## Mo4CsN5 [#123]
DFT (r2SCAN) results
density: 6.49 g/cm³
energy above competing phases: 345 meV/atom
cohesive energy: 4.94 eV/atom
states at Fermi level: 0.38 per eV per atom

## Sn2Rh2Mg [#164], (10-11) face
DFT (r2SCAN) results
work function: 4.37 eV

## ZnPb2Ba2O7 [#113]
hybrid DFT (HSE06) results
theoretical least direct gap: 2.55 eV

## TiNF [#123]
r2SCAN+rVV10 results
formation energy: -2.51 eV per atom